Simulation summary

crystal, case, functional, remark, BE(Pd 3d5/2) relative to the Fermi edge with single-line experimental calibration [eV], palladium 3d5/2 core-electron binding energy shift (ΔCEBE) from the same level in the substrate [eV]
bare (111)-oriented palladium surface, "surface Pd atom (bonded to 9 Pd, and to C of the adsorbate; 0.2 Å above the adsorbate-free surface's top heavy atom; one of 2 alike) beside reacted AlEt3 (split into C2H5Al (on Pd) and 2 × C2H5 (on Pd)), adsorbed at a surface density of 0.95 × 10¹⁴ per cm²", PBEsol ΔSCF on r2SCAN+rVV10 geometries, "its lab check passed, but had no case like this; other products may be lower", 335.78, 0.69